With r²SCAN-D4/SMD//B3LYP-D4, we obtain for OH⁻-mediated Al–N bond scission in the AlN model cluster Al(NH₂)₂(NH₃)-NHAl(NH₂)₂(NH₃) in water (3 additional explicit water molecules, 1 M etchant, hydrolysis) (remark: this method missed its lab check; the change with temperature is unreliable; a structure keeps a stray imaginary mode; the metal has fewer neighbors than in many solids, so may react far more easily than its film; the metal may hold too few waters; ωB97M-V's barriers on metals are below measured ones; forms with a further bridge, which can be much lower, were left out) a log10 of the Eyring rate per bond in s⁻¹ (80 °C, 1 mol/L of etchant) of 7.8.
Calculations on the aqueous HO₂⁻ oxidation of Si-C in Si(OSiH₃)₂(OH)-CH₃, a cluster model for low-k organosilicate glass (explicit solvation by 3 extra waters, 1 molar etchant, oxidation in more than one elementary step) with ωB97M-V/C-PCM//B3LYP-D4 (remark: this method missed its lab check; the change with temperature is unreliable; probably too high, as this functional overestimates saddles with a long O-O bond) yield a log10 of the Eyring rate per bond in s⁻¹ (80 °C, 1 mol/L of etchant) of -6.0.
Calculations on the rupture of the Si–N linkage of the Si(OH)₂-NH moiety in a ring-shaped silicon nitride model cluster, Si(OH)₂NH(SiH₂NH), by HF in water (direct mechanism with no adduct intermediate, 3 additional explicit waters, etchant concentration 1 mol/L) with LC-ωPBE-D3(BJ)/SMD//B3LYP-D4 (remark: this method missed its lab check; the change with temperature is unreliable; ωB97M-V's Si-N barriers are far below those from measured etch rates) yield a log10 of the Eyring rate per bond in s⁻¹ (80 °C, 1 mol/L of etchant) of 7.7.
Calculations on the aqueous oxidation of the Si-Si bond of SiH(OH)-SiH2 in the ring SiH(OH)(SiH2)5 (a cluster model of amorphous silicon) by peracetic acid (explicit solvation by 3 extra waters, 1 molar etchant, oxidation in more than one elementary step) with PBE0-D3(BJ)/SMD//B3LYP-D4 (remark: this method missed its lab check; the change with temperature is unreliable) yield a log10 of the Eyring rate per bond in s⁻¹ (80 °C, 1 mol/L of etchant) of 0.7.